| Crystal | Space group | Case | experimental value | Functional | Remark | Result |
|---|---|---|---|---|---|---|
| SnAl2GeO6 | No. 146 | - | - | PBE0@PBE | - | calculated E_gap 3.18 eV |
| D019 NbCo3 | - | W dopant on a Nb site, 1 out of 6 | - | PBE | doubtful: the average over energy may be far from the value at the Fermi level itself, and can even change the other way | density of states N(E) averaged over approximately EF ± 0.4 eV 1.093 states/eV per atom |
| Na2Zn2S3 | No. 14 | Mg dopant on a Na site, 1 out of 8 | - | PBEsol | - | a 6.918 angstrom; lattice constant b 7.018 angstrom; c-axis length 6.937 angstrom; ⟨d⟩ from the doped site to its 3 NNs 2.471 angstrom; relative change in mean atomic volume 0.282 % |
| Ge5S2Te3 | No. 8 | (010) face, film 8.0 angstroms in thickness | - | PBEsol | - | γ_surf 0.32 J/m2 |
| Si2CGe | No. 156 | - | - | PBEsol | - | a 3.416 angstrom; c-axis length 5.968 angstrom |
| δ-titanium nitride | - | (001) face, film 4.2 angstroms in thickness | TiN (Fm-3m): work function = 3.75 eV | PBEsol | - | work function 2.69 eV |
| CsRbClI | No. 35 | - | - | PBEsol | - | mean electronic dielectric constant ε∞ 3.196 |
| InGaAlN3 | No. 4 | (001) face, film 9.8 angstroms in thickness | - | HSE06@PBE | - | valence band maximum below the vacuum level 6.95 eV |
| CdHgSeTe | No. 156 | (11-20) face, film 9.1 angstroms in thickness | - | PBE | - | valence band maximum below the vacuum level 5.46 eV |
| AgIn | No. 12 | - | - | PBE | - | a 5.146 angstrom; lattice constant b 3.658 angstrom; c-axis length 4.914 angstrom; ρ 8.478 g cm⁻³; nearest-neighbor distance averaged over all atoms 2.907 angstrom; lattice angle β of the conventional cell 109.4 ° |
| niobium-tin (Nb3Sn) | No. 221 | (111) face, film 4.8 angstroms in thickness | - | PBEsol | doubtful: the k-mesh, or the interpolation on it, may be too coarse | density of states N(E) averaged over approximately EF ± 0.2 eV 1.113 states/eV per atom |
| MgZnAl4O8 | No. 216 | N dopant on an O site (next to 3 Al and 1 Mg), x_N = 12.5% | - | PBE | - | total spin magnetic moment of the cell 1 Bohr magnetons; highest spin moment of any atom 0.486 Bohr magnetons |
| SrAg2Si2 | No. 139 | neutral Ag-on-Si antisite, 25-atom host supercell | - | r2SCAN | - | average outward relaxation of the first-neighbor shell around the defect 0.181 angstrom; greatest distance moved by any host atom 0.209 angstrom |
| Zr4C3N | No. 166 | S dopant on a N site, 1 out of 4 | - | PW91 | doubtful: it includes the strain energy of another functional's geometry | substitution energy E_sub 1.43 eV |
| Zr2PtNi | P21/m | - | - | MACE-MPA-0 (machine-learned potential) | - | compression modulus 134 GPa |
| Ti2InN3 | No. 164 | - | - | PBEsol | - | formation energy -1.12 eV/atom |